compound; symmetry; case; method; result
SiGe3C4; P-43m; +2% uniaxial strain along [001], other dimensions held; GGA-PBEsol; "mean distance to the nearest neighbour 1.940 Å; shortest distance from C to its first shell of neighbours 1.913 Å; longest distance from C to its first shell of neighbours 1.985 Å"
TiZrHf2Si4; Pm; [010], [001] shear strain component = +2.25%; GGA-PBEsol; "mean distance to the nearest neighbour 2.531 Å; shortest distance from Hf to its first shell of neighbours 2.619 Å; longest distance from Hf to its first shell of neighbours 2.908 Å"